compound; symmetry; functional; theoretical band gap E_g [eV]
Ti13Pb3; Pmm2; r2SCAN; 0.00
MgSnAsP; I212121; HSE06; 1.67
Ag2ZnSiO4; Pc; HSE06; 2.25
Mn2Pd7Au3; Fmmm; r2SCAN; 0.00